Calculated properties

crystal; space group; system; theory; remark; result
In3BN2As2; Cm; -; AM05; doubtful: it includes the strain energy of another functional's geometry; formation energy 0.08 eV per atom
PbHg3Te4 (lead mercury telluride); I-42m; -; r2SCAN meta-GGA; -; volume 38.5 Å³ per atom
GeSiC; I-4m2; +3% biaxial strain in the (001) plane; MACE-MPA-0 (machine-learned potential); doubtful: it relaxed to a cell whose proportions differ from the given one's by over 8%; "energy relative to the unstrained cell 11.99 meV/atom; mean in-plane stress, positive in tension 4.396 GPa"
TaNb2Mo3; I4/mmm; I4/mmm order with 67% unlike pairs; DFT-LDA; doubtful: it includes the strain energy of another functional's geometry; energy relative to the P4/mmm order 1.434 meV/atom
ordered TiCl1.5Br1.5; Amm2; -; DFT (PBEsol); doubtful: it includes the strain energy of another functional's geometry; formation energy -1.57 eV per atom
CaRuO4 (calcium ruthenium oxide); I4_1/a; -; r2SCAN meta-GGA; not the ground state; volume 12.9 Å³ per atom
Cd4HfSiO8; P2/m; -; HSE06 hybrid DFT; -; electron effective mass 0.26 electron masses
Ti3B2O; C2/m; -; MACE-MPA-0 (machine-learned potential); -; bulk modulus 221 GPa
Mo3InO9; P6mm; -; rVV10+SOC; -; calculated band gap 0.00 eV
Mg2CdS2Te; P3m1; -; SevenNet-0 (machine-learned potential); -; volume 21.5 Å³ per atom
ordered Ga0.2Al0.8P; I-4m2; -; HSE06 hybrid DFT; -; "calculated smallest direct gap 2.412 eV; shear modulus (Hill average) 52.52 GPa; elastic constant C33 137.2 GPa; elastic constant C44 67.14 GPa; Poisson's ratio (Hill average) 0.237; Vickers hardness (empirical estimate) 7.930 GPa"
Be4ZnSe5; I-4m2; -; r2SCAN meta-GGA; -; formation energy -0.90 eV per atom
Al6Si5 (aluminum silicide); R-3c; -; HSE06 hybrid DFT; -; "lattice constant a 11.27 Å; lattice constant c 11.46 Å; density 2.390 g/cm³; mean distance to the nearest neighbour 2.455 Å; shortest distance from Si to its first shell of neighbours 2.369 Å; longest distance from Si to its first shell of neighbours 2.595 Å"
Ag2CoSnS4 (silver cobalt tin sulfide); I-4; +0.5% biaxial strain in the (001) plane; MACE-MPA-0 (machine-learned potential); -; "energy relative to the unstrained cell 0.154 meV/atom; mean in-plane stress, positive in tension 0.213 GPa"
M'-LuTaO4; P2/c; +1.5% biaxial strain in the (010) plane; SCAN; -; calculated band gap 4.44 eV
Li3TaS3Te; R3m; -; MACE-MPA-0 (machine-learned potential); -; "shear modulus (Hill average) 7.65 GPa; Young's modulus (Hill average) 19.38 GPa; elastic constant C11 26.53 GPa; elastic constant C12 9.15 GPa; elastic constant C13 9.30 GPa; elastic constant C33 17.79 GPa"
LuSeCl; Pmmn; -; PET-OMat-S+D3(BJ) (machine-learned potential); -; bulk modulus 30 GPa
intermetallic IrCo2Cu2Al; Imm2; -; DFT (PBEsol); -; formation energy 0.05 eV per atom
ZrPt3Se5Te3; P3m1; -; r2SCAN+rVV10; -; volume 23.6 Å³ per atom
2H-WTe2; P63/mmc; at 1 GPa; TM; -; median energy of the optical transitions 3.405 eV
WC-type MoC; -; +1.5% biaxial strain in the (0001) plane; HISS; -; "density of states within about 0.2 eV of the Fermi level 0.151 states/eV per atom; mean Fermi velocity 5.989 10⁵ m/s"
HfCoSi; Pnma; +1.8% shear strain between [001] and [100]; r2SCAN meta-GGA; -; "density of states within about 0.4 eV of the Fermi level 0.640 states/eV per atom; energy relative to the unstrained cell 1.839 meV/atom; shear stress 2.274 GPa"
LaTi2FeO6 (lanthanum titanium iron oxide); R3; -; LDA+U; -; calculated band gap 0.00 eV
ordered Mg0.25Cd0.5Zn0.25Te; R3m; R3m order with 20% unlike pairs; PET-OMat-S (machine-learned potential); -; formation energy -0.56 eV per atom